DFT results

atomic N adsorbed on α-cristobalite SiO2(101) with 4.9 Si-H per nm² (θ = 0.61 nm⁻²) was studied in rev-vdW-DF2//r2SCAN+rVV10 (remark: not checked against measurements; at best metastable, as a reacted form is lower in r2SCAN+rVV10; a bond of the surface opens), where its ΔE_ads (negative means binding) equals -0.73 eV and its Ead referenced to 0.5 N2 equals 4.43 eV.
Al(dmap)Cl2 adsorbed on Al-terminated Ni2Al3(10-11) (dmap: 1-dimethylamino-2-propoxide) was studied in rev-vdW-DF2 (remark: this method missed its lab check), where its binding energy to the surface (negative if bound) equals -2.10 eV and its E_form (ref. Al(s), CH4(g), H2O(g), NH3(g), HCl(g), H2(g)) equals -1.60 eV.
Within RPBE-D3//r2SCAN+rVV10, BCl3/a-Ta2O5 with 4.7 surface OH groups per nm² (not dissociated, surface concentration 0.79E14 cm-2) (remark: not checked against measurements; one small patch, and a learned potential made the glass; the surface is metastable, as it has a lower form) is found to have a ΔE_ads (negative means binding) of -1.40 eV.
Within rev-vdW-DF2//r2SCAN+rVV10, AlN(0001) with three F for every four top Al atoms and adsorbed SiH2Cl2 (not dissociated, surface concentration 1.00E14 cm-2) (remark: not checked against measurements; the slab has an unscreened polarization field; at best metastable, as a reacted form is lower in r2SCAN+rVV10; a bond of the surface opens) is found to have a ΔE_ads (negative means binding) of -1.24 eV.
adsorption of SiH3(NiPr2) on fluorinated anatase TiO2(101) bearing 5.2 terminal and 5.2 bridging F per nm² (not dissociated, surface concentration 0.86E14 cm-2) was studied in RPBE-D3//r2SCAN+rVV10 (remark: not checked against measurements; the gap nearly closes, so it's sensitive to the cell and method), where its ΔE_ads (negative means binding) equals -0.84 eV.
SiO on Mo3Si(110) with Si termination and an O precoverage of 11.8 per nm² (simulation cell of 1.35 nm² in the surface plane) was studied in RPBE//rev-vdW-DF2 (remark: the same calculation in rev-vdW-DF2 missed its lab check on clean surfaces; the surface itself rearranges; the layer rearranges into a higher form than its reference, and a lower one may exist; the layer has a lower arrangement that the search missed), where its binding energy to the surface (negative if bound) equals -1.48 eV and its shift in adsorption energy vs. the clean surface (positive if weaker) equals 0.68 eV.
AlI3 adsorbed on Al-terminated Al3Ti(110) precovered with 17.1 Al per nm² (1.4 nm² cell) was studied in RPBE//rev-vdW-DF2 (remark: the same calculation in rev-vdW-DF2 missed its lab check on clean surfaces; the surface itself rearranges), where its binding energy to the surface (negative if bound) equals -0.55 eV.
MoO2F2 on the (110) surface of molybdenum precovered with 10.7 NH species per nm² (simulation cell of 1.12 nm² in the surface plane) was studied in optB88-vdW//rev-vdW-DF2 (remark: the same calculation in rev-vdW-DF2 missed its lab check on clean surfaces; the layer rearranges into a higher form than its reference, and a lower one may exist), where its binding energy to the surface (negative if bound) equals -2.74 eV.
GaMe3 adsorbed on Si(111), with one OH on each top Si atom (not dissociated, surface concentration 0.87E14 cm-2) was studied in rev-vdW-DF2//r2SCAN+rVV10 (remark: not checked against measurements; an idealized termination), where its ΔE_ads (negative means binding) equals -0.64 eV.
Within r2SCAN+rVV10, Ta(NtBu)(NEt2)3 adsorbed on a free monolayer of WS2 (coverage 0.72 per nm², intact) (remark: not checked against measurements) is found to have a ΔE_ads (negative means binding) of -1.03 eV.
Within r2SCAN+rVV10, SiMe3(NHSiMe3) adsorbed on hydroxylated monoclinic HfO2(-111), with 2.3 terminal OH, 2.3 bridging OH and 2.3 H2O per nm² (not dissociated, surface concentration 0.76E14 cm-2) (remark: not checked against measurements) is found to have a ΔE_ads (negative means binding) of -1.01 eV.
Within rev-vdW-DF2, HNMe2 adsorbed on bare TiC(100) (coverage 0.82 per nm², intact) (remark: the same calculation in r2SCAN+rVV10 missed its lab check) is found to have a ΔE_ads (negative means binding) of -1.05 eV.